optB88-vdW//rev-vdW-DF2 run on reaction Ru(C2H5)Cp(CO)2* → Ru(C2H5)Cp(CO)* + CO* on Ru(0001) precovered with 7.5 NH per nm², simulation cell of 1.59 nm² in the surface plane (remark: the same calculation in rev-vdW-DF2 missed its lab check on clean surfaces' barriers; the layer has a lower arrangement that the search missed) finished: transition-state energy relative to the adsorbed reactant = 0.21 eV, apparent activation barrier, referenced to the gas-phase reactant = -1.69 eV, transition-state energy relative to that on the clean surface, both referenced to the gas phase = 0.90 eV